Calculated properties

1. unsupported 10-cation-layer slab model of the rutile (P42/mnm) TiO₂ (001) surface, oxygen added in peroxide form, 3 O per side in a 84 Å² (2×2) cell: PBEsol on r2SCAN+rVV10 geometries (remark: not checked against measurements) surface energy (mean of both faces, relative to the crystal and free O2 at 0 K) 1.43 J m-2, surface peroxide formation energy E_f per extra O atom (bare slab reference, O₂ reservoir, negative if favorable) 0.212 eV, magnitude of the vacuum-level offset between the two faces 0.01 eV
2. aqueous hydrolysis of the Si-O bond of Si(OH)₂-O in the ring Si(OH)₂O(SiH₂O) (a cluster model of strained SiO₂), assisted by NH₃, 1 M etchant, 3 more waters treated explicitly, associative channel, distinct from the lowest-lying path found: r2SCAN-D4/SMD//B3LYP-D4 (remark: this method missed its lab check) ΔG‡(25 °C, largest rise from reactants or any earlier minimum) 14.7 kJ/mol
3. amorphous InGaO_x (In/Ga = 3/1), O atom (bonded to 4 In; 3.15 Å from the defect) at an O vacancy holding two H (charge +2; as one H on metal and a hydroxyl; the missing O was bonded to 3 In and 1 Ga; nearest metals In at 2.1 Å, Ga at 2.2 Å, In at 2.2 Å, In at 2.5 Å and In at 3.4 Å): LAK on r2SCAN geometries (remark: such values missed their lab check; a learned potential made the glass; the sign means little, as η is near 1) C_Q(¹⁷O) 2.21 MHz
4. reaction Ni(CH2CHCH2)(Cp)* → Ni(CH2CHCH)(Cp)* + H* on Ni-terminated δ-Ni2Si(100) (axes b < a < c) precovered with 7.6 H per nm², 1.05 nm² surface supercell: harmonic transition-state theory on optB88-vdW//rev-vdW-DF2 (remark: the same calculation in rev-vdW-DF2 missed its lab check on clean surfaces' barriers; the layer rearranges into a higher form than its reference, and a lower one may exist; an adsorbate's ring lies on the surface, and has nearly left its metal; the barrier may be too high, as the path starts above the reactants' lowest state; may be too fast, as any rise to the separated fragments isn't counted) log₁₀ of the forward rate constant kf (s⁻¹) at 200 °C 2.7, log₁₀ of the forward rate constant kf (s⁻¹) at 300 °C 4.5, log₁₀ of the forward rate constant kf (s⁻¹) at 400 °C 5.8
5. B1 lead sulfide, K interstitial: r2SCAN+rVV10 Bader charge of the K atom in charge state +1 0.69 e
6. gas-phase dissociation Si(OMe)3(Me-amd) → Si(OMe)3 + Me-amd, Me-amd: N,N'-dimethylacetamidinato: PBE0-D3(BJ)//ωB97X-D3(BJ) (remark: not checked against measurements) bond dissociation energy D_0 4.19 eV
7. O vacancy with added 2 F near the interface of SiO2 on Si(001) (model 2), at a depth of 1.4 Å in amorphous SiO₂ from interface 1: HSE06 hybrid DFT (remark: one site in one model; not checked against measurements) passivation energy gain relative to 2 free F atoms (positive = bound), for charge 0 both with and without the added atoms 10.03 eV, dissociation energy into 2 free F atoms, Fermi level at the VBM of Si 10.03 eV, binding energy w.r.t. 2 gas-phase F atoms (positive when bound), mid-gap Fermi level of Si 10.03 eV, Eb(2 F), free-atom reference, positive if bound, EF at EC(Si) 10.03 eV
8. the reaction Ti(N(CH3)2)2Cl2* → Ti(CH3NCH2)(N(CH3)2)Cl2* + H* on Si/Ti-terminated Ti5Si3(0001): harmonic transition-state theory on rev-vdW-DF2 (remark: this method missed its lab check on barriers; the program warned about an electronic state; the barrier may be far too high, as the path may not begin at the reactant's lowest pose; it probably has a faster way to split) log₁₀ of the forward rate constant kf (s⁻¹) at 200 °C 9.4, log₁₀ of the forward rate constant kf (s⁻¹) at 300 °C 10.0, log₁₀ of the forward rate constant kf (s⁻¹) at 400 °C 10.5, log10 of the reverse reaction rate per site in s⁻¹ at unit coverages and 300 °C -1.7, log₁₀ of the surface reaction probability per collision from the gas phase at 300 °C 0.0
9. 4H-SiC:Be (P63mc, [Be] = 3.0×10²¹ cm⁻³, 6.25% of C sites), uncharged dopants in a regular array, each on a quasi-cubic site next to 4 silicon atoms, r2SCAN lattice as before doping, 3m symmetry at the dopant, SOC ignored: HSE06 on r2SCAN geometries (remark: not checked against measurements) calculated EC − EV of the undoped host 3.137 eV
10. In-Ga-Zn oxide (amorphous, 3:1:1 metal atomic ratio), O atom (bonded to 3 In at 2.02 to 2.08 Å), defect-free, melt-quenched sample 5: HSE06 on r2SCAN geometries (remark: such values missed their lab check; a learned potential made the glass) C_Q(¹⁷O) 5.30 MHz
11. In-Ga-Zn oxide (amorphous, 1:1:2 metal atomic ratio), O atom (bonded to 2 In and 1 Ga; 3.06 Å from the defect) at interstitial H (charge -1; as H on metal; nearest metals Zn at 1.7 Å, In at 2.0 Å, In at 2.8 Å, Zn at 3.1 Å and Ga at 3.4 Å): HSE06 on r2SCAN geometries (remark: such values missed their lab check; a learned potential made the glass; usually not the lowest form at this charge) C_Q(¹⁷O) 5.38 MHz
12. ligand-exchange equilibrium [CrO₂(OH)₂] + C₂H₄O₂ ⇌ [CrO₃(C₂H₄O₂)] + H₂O in water, ligand, in any protonation state: acetate: ωB97M-V/C-PCM//B3LYP-D4 with no outer waters (remark: not checked against measurements, and ωB97M-V/SMD's mean absolute error on binding constants is 9.3 log units) log K at 25 °C -4.8
13. V_O + 2 H near the a-Al₂O₃/a-SiO₂ interface, at a depth of 0.5 Å in amorphous SiO₂ from interface 1: r2SCAN meta-GGA (remark: one site in one model; shallow levels aren't counted; the passivant doesn't stay bonded at the defect; includes a wider rearrangement of the stack) preferred charge state for a Fermi level at the valence band top of amorphous Al₂O₃ 4 e, most stable charge state when EF lies at the CBM of a-Al₂O₃ -2 e
14. wurtzite gallium nitride, Li–Sc defect pair (Li_Ga–Sc_Ga), charge -2, atom: N with 2 Ga at 1.87 Å, 1 Sc at 1.98 Å and 1 Li at 2.04 Å, 2.0 Å from the defect: r2SCAN ΔSCF (remark: such values missed their lab check) ΔBE(N 1s) vs. defect-free bulk -2.16 eV, initial-state term of ΔEB(N 1s) (defective minus perfect crystal) -2.22 eV, ΔEB(N 1s) due to final-state effects (vs. the pristine host) 0.06 eV
15. gaseous Zr(OiPr)2, name: diisopropoxozirconium: G0W0@ωB97X-D3(BJ)//ωB97X-D3(BJ) (remark: not checked against measurements; a ground state's spin is unsure; spin-contaminated) binding energy of the occupied level numbered 13 from the HOMO, degenerate sets counted once 19.2 eV, binding energy of the occupied level numbered 14 from the HOMO, degenerate sets counted once 19.4 eV, binding energy of the occupied level numbered 15 from the HOMO, degenerate sets counted once 22.6 eV, binding energy of the occupied level numbered 16 from the HOMO, degenerate sets counted once 24.4 eV, binding energy of the occupied level numbered 17 from the HOMO, degenerate sets counted once 29.8 eV, binding energy of the occupied level numbered 18 from the HOMO, degenerate sets counted once 36.6 eV
16. zinc-blende Si₀.₅Ge₀.₅, Fe incorporated on the Si sublattice, an ordered alloy, charge -2, spin 2, about Td symmetry, nucleus: Ge with 4 Si at 2.40 Å, 8.21 Å from the atom with the most spin, mean of 24 alike: HSE06 hybrid DFT (remark: the isotropic part lacks core polarization) a_iso(⁷³Ge) 0.97 MHz, anisotropic ⁷³Ge hyperfine coupling constant b (A∥ = a + 2b) -0.01 MHz
17. pristine AlN (101̄0) facet, C atom (bonded to 2 H, C and Al; one of 2 alike) of intact adsorbed AlEt3, adsorption density 1.08 nm⁻²: HSE06 ΔSCF on r2SCAN+rVV10 geometries (remark: its lab check passed, but had no case like this; partly dissociated, with a bond stretched by over 18%; at best metastable, as a reacted form is lower) C 1s binding energy (referenced to the vacuum level of the adsorbate-free surface, calibrated to one measured line) 288.60 eV
18. In-Ga-Zn oxide (amorphous, 3:2:1 metal atomic ratio), Zn atom (bonded to 3 O; to 4 O without the defect; 1.86 Å from the defect) at an O vacancy (charge 0; the missing O was bonded to 1 In, 1 Ga and 2 Zn; nearest metals In at 1.7 Å, Zn at 1.9 Å, Zn at 2.2 Å, Ga at 2.6 Å and In at 3.6 Å): LAK on r2SCAN geometries (remark: such values missed their lab check; a learned potential made the glass; includes a lasting rearrangement of the glass) ⁶⁷Zn C_Q 19.8 MHz
19. low-density amorphous structure of InGaZnO₄ at 5.53 grams per cubic centimetre, O atom (bonded to 1 In, 1 Ga and 1 Zn; 2.99 Å from the defect) at an O vacancy with one H 2.7 Å away (charge -1; as H on metal; the missing O was bonded to 1 Ga and 2 Zn; the metals nearest to the vacant site are Ga at 1.4 Å, Zn at 1.8 Å, Ga at 2.9 Å, Zn at 3.4 Å and Ga at 3.7 Å): HSE06 on r2SCAN geometries (remark: such values missed their lab check; a learned potential made the glass; metals trap two of the electrons, and in HSE06 such forms are almost never as stable as charge +1) C_Q(¹⁷O) 4.77 MHz
20. amorphous GaZnO_x (Ga/Zn = 1/1), O atom (bonded to 1 Ga and 2 Zn; 2.61 Å from the defect) at an O vacancy with one H 2.8 Å away (charge -1; as H on metal; the missing O was bonded to 2 Ga and 1 Zn; the metals nearest to the vacant site are Ga at 1.5 Å, Zn at 1.9 Å, Ga at 2.1 Å, Zn at 3.3 Å and Ga at 3.4 Å): r2SCAN meta-GGA (remark: not checked against measurements; a learned potential made the glass; metals trap two of the electrons; without the cell's charged background, about 0.2 eV higher per unit of positive charge; with the core hole its sign may differ) initial-state O 1s core-level binding energy shift relative to the O average in the defect-free film -0.26 eV, defect-induced initial-state shift in the O 1s binding energy of the same atom 0.02 eV
21. 4H-SiC(0001), with one OH on each top Si atom, ordered monolayer of the aminosilane C8H21NSi (O-H* + R-SiMe2(NMe2) → O-SiMe2R* + HNMe2, R = butyl), 3.05 molecules per nm², 1 per cell: rev-vdW-DF2 (remark: this kind of calculation missed its lab check; on the hexagonally stacked one of this polytype's two terraces; the reference surface relaxed to a lower form) ML thickness (top atom of uncoated substrate to top atom of film, leaving out H) 6.3 Å
22. H-terminated Ge(110) (one H per top Ge atom) with 4.4 H per nm² additionally adsorbed, surface unit cell of 1.36 nm²: r2SCAN+rVV10 (remark: a rebuilt layer, which a real surface needn't reach) N_broken (back bonds, per cell) 4
23. the reaction NiCp(NO)* → Ni(NO)* + (Cp)* on Ni/Si-terminated NiSi(111) precovered with 4.3 I per nm², 1.16 nm² cell: harmonic transition-state theory on r2SCAN+rVV10//rev-vdW-DF2 (remark: the same calculation in rev-vdW-DF2 missed its lab check on clean surfaces' barriers; the saddle has no imaginary mode on a rigid slab; the layer rearranges into a higher form than its reference, and a lower one may exist; DFT didn't follow the whole path; the saddle is mainly another motion than the bond's breaking; may be too fast, as any rise to the separated fragments isn't counted; further bonds break past the saddle) log10 of the reactive sticking coefficient at 300 °C, neglecting site blocking by the layer 0.0
24. gaseous Pd(MeCp)(allyl), name: (allyl)(methylcyclopentadienyl)palladium: binary-encounter-Bethe (BEB) theory on Hartree-Fock orbitals with an ωB97M-V threshold (remark: not checked against measurements) total ionisation cross section σ_ion for 8 eV electrons 0.306 Å², total ionisation cross section σ_ion for 10 eV electrons 1.36 Å², total ionisation cross section σ_ion for 12 eV electrons 2.44 Å², total ionisation cross section σ_ion for 15 eV electrons 4.84 Å², total ionisation cross section σ_ion for 20 eV electrons 10.1 Å², total ionisation cross section σ_ion for 30 eV electrons 18.0 Å²
25. amorphous Ga-Zn oxide (Ga:Zn = 2:1), O atom (neighbours Ga at 1.90 Å (which has 4 O), Ga at 1.91 Å (5 O), Ga at 1.94 Å (3 O); 3.02 Å from the defect) at an O vacancy holding one H (charge 0; as H on metal; the missing O was bonded to 2 Ga and 2 Zn; nearest metals Zn at 1.9 Å, Ga at 2.0 Å, Zn at 2.4 Å, Ga at 2.4 Å and Zn at 3.4 Å): LAK on r2SCAN geometries (remark: not checked against measurements; a learned potential made the glass; it may ionize in a larger cell; this form is never the stable one in HSE06) oxygen-17 isotropic hyperfine coupling (HFC) -102 MHz, ¹⁷O HFC tensor principal value of least magnitude -94.0 MHz, principal ¹⁷O HFCC (middle in magnitude) -94.0 MHz, ¹⁷O HFC tensor principal value of greatest magnitude -118 MHz
26. C on As's site with added H near the interface of Al2O3 on As-terminated In0.5Ga0.5As(001), at a depth of 3.8 Å in In₀.₅Ga₀.₅As, measured from interface 1 between its upper As-terminated (001) face and Al₂O₃: r2SCAN meta-GGA (remark: one site in one model; not checked against measurements) Eb,H (positive if bound) w.r.t. interstitial H 9.1 Å into In₀.₅Ga₀.₅As at EF = EV(In₀.₅Ga₀.₅As) 1.64 eV, binding energy (bound if positive) versus interstitial H at a depth of 9.1 Å in In₀.₅Ga₀.₅As, Fermi energy at mid-gap of In₀.₅Ga₀.₅As 1.64 eV, dissociation energy to interstitial H 9.1 Å inside the In₀.₅Ga₀.₅As, Fermi level at the bottom of the In₀.₅Ga₀.₅As conduction band 1.64 eV
27. Pt₂Al₃ in P3̄m1, trigonal, unsupported 2.99-nm-thick nanosheet with (101̄0) faces, made, 25 atomic planes, both outermost planes Al, [12̄10] transport at 300 K: r2SCAN meta-GGA (remark: not checked against measurements) G_ball/W 16.2 G₀/nm, ballistic conductance per unit area 0.420 ×10¹⁵ S/m², (G_bal/A)/(G_bal/A)_bulk 0.867, conductivity relative to bulk at the same constant relaxation time 0.786
28. pristine β-Si₃N₄(0001), N atom (in C10H29N5Ta; bonded to 2 C and Ta, and to Si of the surface; N-C 1.48 to 1.49 Å, N-Ta 2.58 Å, N-surface Si 1.80 Å) of reacted Ta(NMe2)5 (split into C8H23N4Ta (on N and Si), H (on N) and C2H6N (on Si)), adsorption density 0.67 nm⁻²: r2SCAN+rVV10 (remark: the surface is metastable, as it has a lower form; other products may be lower) height along the surface normal, measured from the adsorbate-free slab's topmost heavy atom 1.5 Å
29. V/o-Hf₀.₅Zr₀.₅O₂/V stack in short circuit ((001)-oriented Pca2_1 film, (110)-oriented metal), 8 cation planes thick, ordered alloy, bcc V strained to fit the film, abrupt single-domain model, polarization counted from cubic fluorite, polarized from bottom to top, with one O moved from the film's outermost layer into the electrode at the bottom interface, one per 79 Å², neutral cell, planes counted from the interface that the polarization points away from: r2SCAN+rVV10 (remark: not checked against measurements) out-of-plane polar cation–anion displacement in cation layer 2 0.27 Å, out-of-plane polar cation–anion displacement in cation layer 3 0.27 Å, out-of-plane polar cation–anion displacement in cation layer 4 0.27 Å, out-of-plane polar cation–anion displacement in cation layer 5 0.27 Å, out-of-plane polar cation–anion displacement in cation layer 6 0.27 Å, out-of-plane polar cation–anion displacement in cation layer 7 0.27 Å
30. RuSi in Pm-3m, free-standing 3.06 nm thick (100) film, 21 atomic layers, both faces Si-terminated, 300 K, current along [010]: r2SCAN meta-GGA (remark: not checked against measurements) G_ball/W 19.1 G₀/nm, ballistic conductance per unit area 0.484 ×10¹⁵ S/m², (G_bal/A)/(G_bal/A)_bulk 1.12, conductivity relative to bulk at the same constant relaxation time 0.695
31. *SiCl₃I → *SiCl₃ + *I on Mo₅Si₃(110) (Si-terminated): optB88-vdW//rev-vdW-DF2 (remark: not checked against measurements) ΔE_rxn (species adsorbed separately) -1.86 eV
32. aminated m-HfO₂(001) with 3.8 bridging NH₂/nm² and 3.8 bridging OH/nm², surface Hf atom (bonded to 6 O; 1.7 Å below the adsorbate-free surface's top heavy atom) beside reacted O3 (split into HO2 (with H from the slab, on Hf) and H2NO (with NH2 from the slab, with no bond to the surface)), adsorption density 0.95 nm⁻²: r2SCAN ΔSCF on r2SCAN+rVV10 geometries (remark: its lab check passed, but had no case like this; the surface is metastable, as it has a lower form; other products may be lower; less sure for a transition metal in a compound) Hf 4f7/2 core-level shift with respect to the substrate line 0.04 eV, initial-state contribution to the Hf 4f7/2 core-level shift relative to the substrate peak -0.17 eV, Hf 4f7/2 final-state shift vs. the substrate line 0.21 eV